DFT results

Q: What does HSE06 on r²SCAN geometries give for substitutional Hf on the Si site at the (4,2) single Shockley stacking fault on the (0001) plane in hexagonal SiC (P63mc, #186) (6H polytype, Zhdanov symbol read towards the Si-terminated face, charge state q = 0) (remark: not checked against measurements)?
A: The segregation energy at the site closest to the fault plane (negative = bound) is 0.190 eV and the segregation energy at the lowest-energy site near the fault (negative = bound) is -0.011 eV.

Q: What does PBEsol on r²SCAN geometries give for Pb on W's site at the top of the slip by 1/2[11-1] on (112) in W (Im-3m) (remark: not checked against measurements)?
A: The segregation energy at the site closest to the fault plane (negative = bound) is -1.442 eV.

Q: What does HSE06 on r²SCAN geometries (VASP) give for N-site Sn at the (111) ISF in cubic aluminum nitride (AlN) (F-43m, #216) (net charge -1 e) (remark: not checked against measurements; uncertain by about 0.02 eV from the potential step across the fault)?
A: The dopant segregation energy at the site closest to the fault plane, taken from the side of the polar fault with the lower dopant energy, negative values meaning segregation is favored is 0.620 eV and the minimum segregation energy over sites near the planar fault, for the side of the polar fault on which the defect has the lower energy, negative if bound to the fault is 0.160 eV.

Task: estimate the BEEF-vdW on rescaled rev-vdW-DF2 geometries result for In in place of one Si atom 3.0 Å below the Co/Si-terminated CoSi(100) surface (remark: the same calculation in rev-vdW-DF2 missed its lab check on pure metals).
Answer: impurity segregation energy, E(this site) − E(same site type 4.4 Å deep) -0.07 eV

Q: What does r2SCAN meta-GGA give for Ir-site Ta at the (111) ISF in cubic Ir (Fm-3m, #225) (remark: not checked against measurements)?
A: The segregation energy at the site closest to the fault plane (negative = bound) is -0.334 eV.

Task: estimate the RPBE on rescaled rev-vdW-DF2 geometries result for Mo in place of one Si atom in the top plane of the Si-terminated IrSi(011) surface (axes b < a < c) (remark: the same calculation in rev-vdW-DF2 missed its lab check on pure metals; reference state: a whole plane shifted sideways, so it may depend on the slab's size).
Answer: impurity segregation energy, E(this site) − E(same site type 4.5 Å deep) 0.51 eV

Task: estimate the PBEsol on rescaled r²SCAN geometries (VASP) result for Si-site B at the (111) ISF in cubic Si (Fd-3m, #227) (q = 0, impurity together with the carrier it contributes, as at high dopant concentration) (remark: not checked against measurements; may be wrong, to judge by measurements).
Answer: segregation energy at the site closest to the fault plane (negative = bound) -0.007 eV and segregation energy at the lowest-energy site near the fault (negative = bound) -0.033 eV

Q: What does PBEsol on r²SCAN geometries give for Ni_Cu at the unstable stacking fault along the 1/2[1-10] slip path on (110) in cubic Cu (Fm-3m, #225) (remark: not checked against measurements)?
A: The segregation energy at the site closest to the fault plane (negative = bound) is 0.092 eV and the segregation energy at the lowest-energy site near the fault (negative = bound) is 0.000 eV.

Q: What does PBEsol on r²SCAN geometries give for Nb_Ti at the unstable stacking fault along the 1/2[1-10] slip path on (110) in cubic titanium nitride (TiN) (Fm-3m, #225) (remark: not checked against measurements)?
A: The segregation energy at the site closest to the fault plane (negative = bound) is -0.130 eV.

Q: What does r2SCAN meta-GGA give for Tl substituting for In at the (111) coherent twin boundary in cubic indium arsenide (InAs) (F-43m, #216) (ortho-twin, in the 0 charge state) (remark: not checked against measurements)?
A: The segregation energy at the site closest to the fault plane (negative = bound) is -0.003 eV and the change in fault energy per 1% of sites, estimated for a dilute random solid solution is 0.1 mJ/m².

Q: What does HSE06 on r²SCAN geometries (VASP) give for Ti_Ga at the (110) APB in cubic gallium arsenide (GaAs) (F-43m, #216) (after a lateral shift from the ideal structure, charge state +1) (remark: not checked against measurements)?
A: The segregation energy at the site closest to the fault plane (negative = bound) is 0.528 eV and the segregation energy at the lowest-energy site near the fault (negative = bound) is -0.029 eV.

Task: estimate the r²SCAN (VASP) result for Au-site Ag at the (111) ISF in cubic Au (Fm-3m, #225) (remark: not checked against measurements).
Answer: segregation energy at the site closest to the fault plane (negative = bound) 0.002 eV and segregation energy at the lowest-energy site near the fault (negative = bound) -0.001 eV

Q: What does RPBE on r²SCAN geometries give for Be on Ru's site at the I2 stacking fault on (0001) in Ru (P63/mmc) (remark: not checked against measurements)?
A: The segregation energy at the site closest to the fault plane (negative = bound) is -0.193 eV.

Q: What does BEEF-vdW on rescaled rev-vdW-DF2 geometries give for S-doped stepped Rh(211) (one dopant atom on the Rh site 0.7 Å below the surface) (optimized geometry has S off its nominal site) (remark: the same calculation in rev-vdW-DF2 missed its lab check on pure metals; metastable, as a structure with a displaced host atom lies over 1 eV lower; reference state: run without spin, though it may be magnetic)?
A: The impurity segregation energy, E(this site) − E(same site type 4.5 Å deep) is -1.94 eV.

Q: What does PBEsol on r²SCAN geometries give for Hf substituting for Sc at the (111) coherent twin boundary in cubic Al-Sc compound Al3Sc (Pm-3m, #221) (remark: not checked against measurements; the reference site may not be converged)?
A: The segregation energy at the site closest to the fault plane (negative = bound) is 0.059 eV and the segregation energy at the lowest-energy site near the fault (negative = bound) is 0.041 eV.

Task: estimate the r2SCAN meta-GGA result for Cr_Al at the (110) APB in cubic Ni-Al compound NiAl (Pm-3m, #221) (displacement vector 1/2[1-11], after lateral displacement from the ideal structure) (remark: not checked against measurements).
Answer: segregation energy at the site closest to the fault plane (negative = bound) -0.096 eV

Task: estimate the PBEsol on r²SCAN geometries result for substitutional B on the Ga site at the (10-10) IDB* in hexagonal gallium nitride (GaN) (P63mc, #186) (net charge 0 e) (remark: not checked against measurements).
Answer: segregation energy at the site closest to the fault plane (negative = bound) -0.162 eV

Q: What does RPBE on r²SCAN geometries give for W on Pt's site at the coherent twin boundary on (111) in Pt (Fm-3m) (remark: not checked against measurements; the reference site may not be converged)?
A: The segregation energy at the site closest to the fault plane (negative = bound) is -0.055 eV.

Q: What does PBEsol on rescaled r²SCAN geometries (VASP) give for Ti_Ga at the (110) APB in cubic gallium phosphide (GaP) (F-43m, #216) (after a lateral shift from the ideal structure, charge state +1) (remark: not checked against measurements)?
A: The segregation energy at the site closest to the fault plane (negative = bound) is 0.648 eV and the segregation energy at the lowest-energy site near the fault (negative = bound) is -0.072 eV.

Task: estimate the PBEsol on r²SCAN geometries result for Co_Al at the unstable stacking fault along the 1/6[11-2] slip path on (111) in cubic Al (Fm-3m, #225) (remark: not checked against measurements).
Answer: segregation energy at the site closest to the fault plane (negative = bound) 0.027 eV and segregation energy at the lowest-energy site near the fault (negative = bound) -0.044 eV

Q: What does BEEF-vdW on rescaled rev-vdW-DF2 geometries give for the Si_Ni substitutional defect 0.7 Å beneath the Ni-terminated (100) surface of δ-Ni2Si (c > a > b cell setting) (remark: the same calculation in rev-vdW-DF2 missed its lab check on pure metals; reference state: run without spin, though it may be magnetic; reference state: a host atom moved far off its site)?
A: The impurity segregation energy, E(this site) − E(same site type 3.8 Å deep) is -0.47 eV.

Q: What does rev-vdW-DF2 give for I in place of one Ti atom in the top plane of the Si/Ti-terminated C54-TiSi2(131) surface (axes a < b < c, I relaxes off the site) (remark: this method missed its lab check on pure metals; metastable, as the impurity lies lower away from the site; reference state: metastable, as a structure with a displaced host atom lies lower)?
A: The impurity segregation energy, E(this site) − E(same site type 4.6 Å deep) is -6.00 eV.

Task: estimate the PBEsol on r²SCAN geometries result for Sc on Zn's site at the coherent twin boundary on (111) in ZnSe (F-43m) (a rotation twin, charge +1) (remark: not checked against measurements).
Answer: dopant segregation energy at the site closest to the fault plane, taken from the side of the polar fault with the lower dopant energy, negative values meaning segregation is favored -0.023 eV and minimum segregation energy over sites near the planar fault, for the side of the polar fault on which the defect has the lower energy, negative if bound to the fault -0.040 eV

Q: What does r2SCAN meta-GGA give for Ge on Nb's site at the coherent twin boundary on (112) in Nb (Im-3m) (after sliding sideways from the ideal structure) (remark: not checked against measurements; the reference site may not be converged)?
A: The segregation energy at the site closest to the fault plane (negative = bound) is -0.125 eV.

Q: What does r2SCAN meta-GGA give for Zr on Al's site at the top of the slip by [001] on (110) in RuAl (Pm-3m) (remark: not checked against measurements; the reference site may not be converged; this method probably overstates the magnetism; the straight path's top, though a path that relaxes sideways is lower)?
A: The segregation energy at the site closest to the fault plane (negative = bound) is 0.271 eV and the segregation energy at the lowest-energy site near the fault (negative = bound) is -0.021 eV.

Task: estimate the BEEF-vdW on rescaled rev-vdW-DF2 geometries result for substitutional Al at the Si site 0.4 Å below the Sc-terminated ScSi(010) surface (axes c < a < b) (remark: the same calculation in rev-vdW-DF2 missed its lab check on pure metals; run without spin, though it may be magnetic; reference state: run without spin, though it may be magnetic).
Answer: impurity segregation energy, E(this site) − E(same site type 5.4 Å deep) -0.23 eV

Q: What does r2SCAN meta-GGA give for Ti substituting for Mo at the (112) coherent twin boundary in cubic Mo (Im-3m, #229) (remark: not checked against measurements)?
A: The segregation energy at the site closest to the fault plane (negative = bound) is 0.097 eV.

Task: estimate the r²SCAN (VASP) result for Ge-site C at the (111) ISF in cubic Ge (Fd-3m, #227) (net charge 0 e) (remark: not checked against measurements).
Answer: segregation energy at the site closest to the fault plane (negative = bound) 0.039 eV, segregation energy at the lowest-energy site near the fault (negative = bound) -0.007 eV and change in fault energy per 1% of sites, estimated for a dilute random solid solution -0.7 mJ/m²

Q: What does r2SCAN meta-GGA give for Cu interstitial at the (111) CTB in cubic zinc telluride (ZnTe) (F-43m, #216) (ortho-twin, in the +1 charge state) (remark: not checked against measurements)?
A: The minimum segregation energy over sites in the planar fault, for the side of the polar fault on which the defect has the lower energy, negative if bound to the fault is -0.045 eV.

Q: What does HSE06 on r²SCAN geometries give for H interstitial at the (111) CTB in cubic C (Fd-3m, #227) (net charge +1 e) (remark: not checked against measurements)?
A: The defect–fault interaction energy at the energetically preferred fault site, negative if attractive is -0.222 eV.

Q: What does PBEsol on r²SCAN geometries give for Ga_Ag at the unstable stacking fault along the 1/6[11-2] slip path on (111) in cubic Ag (Fm-3m, #225) (remark: not checked against measurements)?
A: The segregation energy at the site closest to the fault plane (negative = bound) is -0.034 eV.

Task: estimate the r2SCAN meta-GGA result for substitutional Ag solute on the Os site at the (0001) deformation fault (I2) in hexagonal Os (P63/mmc, #194) (remark: not checked against measurements; the reference site may not be converged).
Answer: segregation energy at the site closest to the fault plane (negative = bound) -0.794 eV